r2SCAN+rVV10 gives a film of ZrGeO$_{4}$(001) on MgSb$_{2}$O$_{6}$(100) an ideal work of separation (W$_{sep}$) of 0.53 J/m^2, a minimum interfacial distance of 2.15 angstrom and an interface dipole of -0.34 eV. r2SCAN+rVV10 with HSE06 band edges predicts that SrPd$_{2}$(100)/MnS(100) (remark: this method failed a lab check: a barrier's change between two metals on one substrate) has a barrier height Φ$_{Bn}$ of 1.22 eV and a barrier height Φ$_{Bp}$ of 1.59 eV. HSE06 + SOC predicts that the junction between Al$_{0.75}$Ga$_{0.25}$As$_{0.3125}$Sb$_{0.6875}$ and InAs, pseudomorphic on InP(001) has a barrier height for electrons going from Al$_{0.75}$Ga$_{0.25}$As$_{0.3125}$Sb$_{0.6875}$ to InAs of -1.140 eV, a barrier height for holes going from Al$_{0.75}$Ga$_{0.25}$As$_{0.3125}$Sb$_{0.6875}$ to InAs of 0.167 eV, a computed band gap of Al$_{0.75}$Ga$_{0.25}$As$_{0.3125}$Sb$_{0.6875}$ of 1.292 eV and a computed band gap of InAs of 0.319 eV. r2SCAN with HSE06 band edges predicts that MgEr deposited on Si(110) (remark: this method failed its lab check; 4f levels left out) has a barrier height Φ$_{Bn}$ of 0.42 eV and a barrier height Φ$_{Bp}$ of 0.70 eV. r²SCAN predicts that the crystalline MoC/HfSiO$_{4}$ interface, with 2 O/nm² at the interface (remark: a learned potential made the glass; this method failed its lab check) has an effective work function (EWF) of 4.484 eV. r2SCAN+rVV10 gives Pm-3m LuPd(100) on Pbca ZnAs(100) a minimum interfacial distance of 2.71 angstrom and an interface dipole of -0.96 eV. HSE06 + SOC gives AlP/In0.0625Al0.9375As0.3125P0.6875 on GaP(001) a barrier height for electrons going from AlP to In$_{0.0625}$Al$_{0.9375}$As$_{0.3125}$P$_{0.6875}$ of 0.056 eV, a barrier height for holes going from AlP to In$_{0.0625}$Al$_{0.9375}$As$_{0.3125}$P$_{0.6875}$ of -0.358 eV, a computed band gap of AlP of 2.204 eV and a computed band gap of In$_{0.0625}$Al$_{0.9375}$As$_{0.3125}$P$_{0.6875}$ of 1.902 eV. r2SCAN+rVV10 with HSE06 band edges gives Ni$_{2}$Si(101)/As$_{2}$S$_{3}$(010) (remark: this method failed a lab check: a barrier's change between two metals on one substrate) a barrier height Φ$_{Bn}$ of 1.51 eV and a barrier height Φ$_{Bp}$ of 1.20 eV. r²SCAN gives As_Ge at the GeO$_{2}$/Ge(001) heterointerface (1.55×10¹⁴ per cm²) (remark: a nearly equal site gives another shift; energies inside the oxide are probably several eV too high; an idealized interface; this method failed its lab check) an energy for O-site substitution in the GeO$_{2}$ interior with respect to the main interfacial site of 0.48 eV. r2SCAN+rVV10 predicts that a film of LiTl(110) on ZrSiO$_{4}$(110) (remark: this method failed a lab check: work of separation) has an ideal work of separation (W$_{sep}$) of 1.21 J/m^2. r2SCAN+rVV10 with HSE06 band edges gives R-3c IrF3(0001) on P3121 GaAsO4(0001) a barrier height for holes going from IrF$_{3}$ to GaAsO$_{4}$ of 2.86 eV and a barrier height for electrons going from GaAsO$_{4}$ to IrF$_{3}$ of 0.78 eV. r2SCAN+rVV10 gives Pmc21 AlGaN2(100) [wurtzite (11-20)] on Cmcm Gd3NbO7(010) an ideal work of separation (W$_{sep}$) of 1.48 J/m^2, a minimum interfacial distance of 1.73 angstrom and an interface dipole of -0.34 eV.